First-principles data

Q: What does r2SCAN give for aluminum incorporated on the hafnium sublattice (AlHf) in hafnium(IV) oxide (space group Pca21, #29) (N↑ − N↓ equivalent to 1 μB at q = 0 and 0 μB at q = -1) (remark: the same atoms are lower as another defect; this method missed its lab check)?
A: The acceptor ionization energy (0/-) is 0.36 eV and the (0/-) charge transition level below the CBM is 4.58 eV.

Q: What does r2SCAN give for a complex of carbon incorporated on the oxygen sublattice and germanium incorporated on the silicon sublattice (CO–GeSi) in α-quartz silicon(IV) oxide (space group P3221, #154) (energetically preferred configuration in each charge state) (remark: not checked against measurements)?
A: The acceptor ionization energy (0/-) is 3.81 eV, the pressure derivative of the (0/-1) level position above the valence-band maximum is -5 meV/GPa and the d[EC − ε(0/-1)]/dP is 98 meV/GPa.

Task: estimate the HSE06 result for bismuth incorporated on the boron sublattice (BiB) in cubic boron monoarsenide (space group F-43m, #216) (N↑ − N↓ equivalent to 1 μB at q = +1 and 0 μB at q = 0).
Answer: (+/0) charge transition level above the VBM 1.08 eV and donor ionization energy (+/0) 0.75 eV

Q: What does r2SCAN with HSE06 band edges give for Br incorporated on the As sublattice in Al₈SbAs₇ (space group F-43m) (ordered alloy, 24g site, CN = 4 (Al), mean bond 2.47 Å)?
A: The (2+/0) charge transition level above the VBM is 1.17 eV and the (2+/0) charge transition level below the CBM is 0.49 eV.